1. Ir2 La4 Rh1 [C2/m]: DFT (r2SCAN) calculated electronic band gap 0.00 eV
2. NbCuTe2 [P21/m], (010) surface, 7.5 Å film: SCAN+rVV10 calculated electronic band gap 0.45 eV